At the r2SCAN meta-GGA level, a defect pair of a vacant S site and a vacant Zn site in zinc-blende ZnS (space group #216) (q = 0) (remark: such values missed their lab check, which had only other elements) shows an initial-state S 2p binding-energy shift from the perfect crystal (mean over 3 atoms 2.8 Å from the defect's centre) of -0.97 eV, an initial-state Zn 2p binding-energy shift from the perfect crystal (mean over 3 atoms 3.4 Å from the defect's centre) of 0.72 eV, an initial-state Zn 2p binding-energy shift from the perfect crystal (mean over 6 atoms 3.9 Å from the defect's centre) of -0.27 eV, an initial-state Zn 2p binding-energy shift from the perfect crystal (mean over 3 atoms 4.7 Å from the defect's centre) of -0.40 eV and an initial-state S 2p binding-energy shift from the perfect crystal (one atom 4.8 Å from the defect's centre) of 0.37 eV. According to RPBE//rev-vdW-DF2, CH$_{3}$OH* → CH$_{2}$OH* + H* on Mo(321) already carrying 1.2 × 10¹⁴ C$_{6}$H$_{6}$/cm² (supercell area of 1.67 nm²) (remark: not checked against measurements) has a reaction energy (each species adsorbed separately) of -0.51 eV. According to r2SCAN ΔSCF on r2SCAN+rVV10 geometries, a C atom (in C12H34HfN4; bonded to 3 H and N; C-N 1.48 Å; one of 3 alike) of reacted Hf(NEtMe)4 (turned into C12H34HfN4 (with H2 from the slab, on O)) on α-cristobalite SiO$_{2}$(101) surface with 4.9 single silanol groups per nm² (coverage 0.61 × 10¹⁴ cm⁻²) (remark: not checked against measurements; other products may be lower) has a core-level C 1s binding-energy shift (relative to C bonded to 3 H and N in gaseous Hf(NEtMe)4, a mean over 4 such atoms) of 0.64 eV, an initial-state part of the C 1s shift (relative to C bonded to 3 H and N in gaseous Hf(NEtMe)4, a mean over 4 such atoms) of 1.17 eV and a final-state (screening) part of the C 1s shift (relative to C bonded to 3 H and N in gaseous Hf(NEtMe)4, a mean over 4 such atoms) of -0.53 eV. According to r2SCAN with semicore states, a Zn atom (bonded to 4 O at 1.94 to 2.01 Å) (the lower in coupling of 2 such) in amorphous Ga-Zn oxide (Ga:Zn = 1:1) (defect-free, quenched sample 8) (remark: such values missed their lab check; a learned potential made the glass) has a quadrupole coupling C_Q of ⁶⁷Zn of -14.8 MHz. At the HSE06 on r2SCAN geometries level, a Zn atom (bonded to 3 O; 3.85 Å from the defect) at an O vacancy (charge 0; the missing O was bonded to 1 In and 3 Zn; nearest metals Zn at 1.7 Å, In at 1.8 Å, Zn at 2.1 Å, Zn at 2.2 Å and Zn at 3.2 Å) in amorphous In-Zn oxide (In:Zn = 1:5) (remark: such values missed their lab check; a learned potential made the glass; includes a lasting rearrangement of the glass) shows a quadrupole coupling C_Q of ⁶⁷Zn of 54.3 MHz. At the HSE06 ΔSCF level, an O atom (bonded to 1 Si at 1.62 Å and 1 Al at 1.69 Å with an angle of 133°; bonded to the added Al; 0.1 Å into the amorphous SiO2 from the Si0.75Ge0.25/SiO2 interface at the channel's lower face) at a Si dangling bond (backed by two Ge and one O) with Al in place of the Si (charge 0; 0.7 Å into the Si0.75Ge0.25 from the Si0.75Ge0.25/SiO2 interface at the channel's lower face) in a stack of HfO$_{2}$/SiO$_{2}$/strained-Si$_{0.75}$Ge$_{0.25}$(001) stack (Si in-plane lattice parameter) (remark: atoms' shifts narrowly missed their lab check; one small model of the interface; the alloy is an ordered stand-in) shows a core-level O 1s binding-energy shift (relative to the mean line inside the amorphous SiO2 on the channel's upper face without the defect) of -1.79 eV. According to r2SCAN+rVV10, ZrCl$_{4}$ on H-terminated GaN(0001) with 0.75 ML H relative to the top-layer Ga atoms (molecularly adsorbed at 0.95 per nm²) (remark: the slab has an unscreened polarization field; a bond of the surface opens) has a net Bader charge on the adsorbate of -0.01 e and a vacuum level shift on adsorption of -0.23 eV. At the LC-ωPBE-D3(BJ)/SMD//B3LYP-D4 with no outer waters and a literature proton hydration energy level, the loss of H⁺ and 2 H$_{2}$O from [Hg(C$_{2}$HO$_{4}$)(H$_{2}$O)$_{5}$]⁺ in water to give [Hg(C$_{2}$O$_{4}$)(H$_{2}$O)$_{3}$] (ligand, in any protonation state: oxalate) (remark: the same calculation in ωB97M-V/SMD missed its lab check; the method's mean absolute error on like measurements is 4.1 log units) shows a pKa at 25 °C of -1.5.